Simulation summary

r²SCANh predicts that tetragonal Cs₂HgSiTe₄ (space group I4̄2m) has a calculated minimum direct band gap of 2.14 eV, a calculated Eg (with SOC) of 1.57 eV, a density ρ of 5.34 g/cm3 and an energy above the convex hull of competing phases of 19 meV/atom.
DFT (r2SCAN) gives orthorhombic Mn-Fe compound MnFe₅ (space group Amm2) a formation energy from the elements of 0.15 eV per atom.
DFT (r2SCAN) predicts that tetragonal MgAl₂GeN₄ (space group I4̄2m) has a density ρ of 3.89 g/cm3, an energy above the convex hull of competing phases of 37 meV/atom and a cohesion energy of 5.13 eV per atom.
Boltzmann equation in r²SCAN, with Hg's mass set to 112.4 predicts that tetragonal MgHg₂CdS₄ (magnesium mercury cadmium sulfide) (space group I4̄2m) (temperature: 300, mass of: Hg, mass: 112.4) has an average lattice thermal conductivity at 300 K (BTE, r2SCAN) with the atomic mass of one element changed of 1.26 W/(m K), a r2SCAN Boltzmann-transport lattice thermal conductivity κl along the best-conducting direction at 300 K after mass substitution on one element of 1.39 W/(m K), a lattice thermal conductivity along the least conductive direction at 300 K (BTE, r2SCAN, one element's atomic mass modified) of 0.99 W/(m K), a ratio of κph along the most conductive direction to that along the least conductive at 300 K with one element assigned a different mass (Boltzmann transport, r²SCAN meta-GGA) of 1.41, an isotopically pure average lattice thermal conductivity at 300 K (r2SCAN, BTE, one element's mass changed) of 1.26 W/(m K) and a mean fractional linewidth ⟨Γ/ω⟩ at T = 300 K from the phonon BTE (r2SCAN, one element assigned a different mass) of 3.64 %.